r²SCAN + Landauer transport predicts that Co at the Σ5 (210)[001] symmetric tilt grain boundary in fcc Cu (substituting for Cu, 3.5 solute atoms per nm²) (remark: this method missed its lab check on pure metals' clean boundaries; the solute hardly binds there; the solute's site lies off the boundary plane; the functionals differ widely on the added resistance; what a magnetic solute adds depends strongly on the functional; may not be converged) has a change in specific resistance relative to the clean grain boundary of 0.067 fΩ m², a RA product of 0.209 fΩ m², an average reflection probability R of 19.5 % and a ballistic Landauer conductance per unit area of 0.9316 ×10¹⁵ S/m².

r2SCAN gives a Ga atom (bonded to 4 O; 3.80 Å from the defect) at interstitial H (charge -1; as a hydroxyl; nearest metals Ga at 2.6 Å, Zn at 2.6 Å, Zn at 2.8 Å, In at 2.9 Å and In at 3.1 Å) in a-InGaZnO₄ (remark: not checked against measurements; a learned potential made the glass; metals trap two of the electrons, and in HSE06 such forms are almost never as stable as charge +1; without the cell's charged background, about 0.2 eV higher per unit of positive charge; with the core hole its sign may differ) a Ga 1s binding energy shift without final-state effects, relative to the Ga average in the defect-free film of -0.19 eV and an initial-state Ga 1s core-level binding energy shift relative to the same atom in the defect-free structure of -0.19 eV.